First-principles data

At the r2SCAN level, the (100) surface of Y3Ga5 [Pnma] (ending in Ga over Ga and 2 Y) shows an outward relaxation of surface Ga atoms relative to the slab center of -0.10 Å.
At the r2SCAN level, chromium germanium carbide MAX phase(0001) [No. 194] (top layer a half layer of Ge, then Cr) shows a tensile surface stress τ averaged over in-plane directions of 2.4 N/m.